Computed values

At the HSE06 level, Ba4CaTa3O12 (Im-3m) shows a heat of formation of -3.0 eV/atom.
At the OFR2 level, Mn substituting for Mg in MgNiN (P42/mmc) (1 in 8) shows a mean density of states in a window of roughly ±0.4 eV centred on EF of 0.516 states/eV per atom, a degree of spin polarisation around EF of -17.72 %, a net spin magnetisation per cell of 1.541 μ_B and a largest single-site spin moment (m_max) of 2.756 μ_B.
According to mBEEF, substitutional Ga on the Mg site in BaMgH4 (Cmcm) (sublattice concentration 1/8) has a theoretical width of the largest electronic gap close to EF of 2.267 eV and a theoretical energy gap between occupied and unoccupied states of 0.000 eV.
According to SG4, Ta3VN4 (P-6m2) has a min. optical phonon freq. at Γ (imag. as negative) of 106.8 cm-1.
At the r2SCAN level, Zr4V8W4C5N3 (Fmm2) shows a calculated density of 9.151 g/cm³, an average nearest-neighbour interatomic distance of 2.081 Å, a unit cell dimension a of 8.841 Å, a cell parameter along the b axis of 8.939 Å, a lattice constant c of 14.79 Å and a mean bond length at the N site for 6-fold coordination of 2.234 Å.
At the r2SCAN+rVV10 level, Nb substituting for Re in Li2ReO3 (R-3c) (1 in 8) shows a substitution energy E_sub of -4.4 eV.
According to HSE06+D3, a nanosheet of ScAgP2Se6 (P-31c) (4-layer) (remark: doubtful: the cell may not be fully relaxed) has a vertical height h between the lowest and highest atoms of 23.85 Å and a mean interlayer spacing ⟨d⟩ of 6.779 Å.
At the vdW-DF-cx level, substitutional Pt on the Li site in trirutile Li2GeF6 (sublattice concentration 1/8) (remark: doubtful) shows a theoretical width of the largest electronic gap close to EF of 0.355 eV.
According to WC, a film with its surfaces parallel to the (100) planes of CrP2 (thickness ~7 Å, Mo replacing the outermost Cr atoms) has a work function of 4.6 eV.
As measured, In2O3 (Ia-3) has an electron affinity of 4.5 eV. According to r2SCAN, the (11-20) surface of In2O3 (R-3) (8.3 Å film) has an electron affinity χ of 5.4 eV.
At the PBEsol level, Ag substituting for Ni (site 3 of 4) in Ti2MoNi9 (P4/mmm) (1 in 36) shows a mean density of states in a window of roughly ±0.4 eV centred on EF of 1.178 states/eV per atom, a degree of spin polarisation around EF of 4.47 %, a net spin magnetisation per cell of 2.274 μ_B and a largest single-site spin moment (m_max) of 0.196 μ_B.
At the r2SCAN level, substitutional Hg on the Cd site (site 1 of 3) in ordered Cd0.75Zn0.25Te (Pm) (sublattice concentration 1/12) shows a substitution energy E_sub of 0.8 eV.
According to r2SCAN+D3(BJ)-ATM, substitutional C on the O site in NbO (Pm-3m) (sublattice concentration 1/12) has a mean density of states in a window of roughly ±0.4 eV centred on EF of 0.287 states/eV per atom.
At the r2SCAN level, the LaRhSn2 (100) surface (Cmcm) (9.0 Å thick film) shows a work function of 3.8 eV.
At the r2SCAN level, Sc substituting for Sr (14-fold site) in Ba2Sr3InGa5 (P-6m2) (1 in 12) shows a substitution energy E_sub of 0.7 eV.
At the BEEF-vdW level, a neutral O interstitial in PbFe2HfO6 (Amm2) (30-atom cell) (remark: not the ground state) shows a theoretical energy gap between occupied and unoccupied states of 0.195 eV.